DFT results

rev-vdW-DF2 run on reaction TiBr4* + SiCl3* → TiBr3* + SiBrCl3* on Si/Ti-terminated C54-TiSi2(131) (axes a < b < c) (remark: close to its periodic image, so may depend on the cell's size; further bonds break past the saddle) finished: breaking Ti-Br bond distance at the TS = 3.99 Å, d(Br–Si) at the transition state for the incipient bond = 3.06 Å, imaginary frequency of the transition state (magnitude, rigid slab) = 21 1/cm, net adsorbate charge at the transition state from Bader analysis = -1.11 e, ΔZPE‡ (forward) = 0.01 eV